Within DFT (PBEsol), the Cu solute atom at the (111) surface of rhodium metal (Fm-3m, No. 225) (unreconstructed, with the B step (close-packed, with a triangular microfacet), on the vicinal (332) surface with terraces 12.3 Å wide, one Cu per 8.0 Å of step, with Cu in place of a top-layer Rh atom in the terrace's middle) (remark: converged only to about 0.04 eV) is found to have a change in work function (Φ − Φ_clean) of 0.05 eV. Within DFT (PBEsol), the Mn solute atom at the (0001) surface of ruthenium (P6_3/mmc, No. 194) (unreconstructed, with the A step (close-packed, with a square microfacet), on the vicinal (01-19) surface with terraces 10.5 Å wide on average, between A and B steps in turn, one Mn per 8.1 Å of step, with Mn in place of a step-edge Ru atom) (remark: converged only to about 0.04 eV) is found to have a change in work function (Φ − Φ_clean) of -0.01 eV.